First-principles data

Within HSE06 hybrid DFT, Fr1 O6 Sb1 U1 (space group Imma, #74) is found to have a theoretical electronic band gap of 3.3 eV.